Computed values

| Crystal | Symmetry | Functional | Enthalpy of formation [eV atom⁻¹] |
|---|---|---|---|
| ordered Hf0.5Zr0.5PdAuIn | P-4m2 | r2SCAN meta-GGA | -0.62 |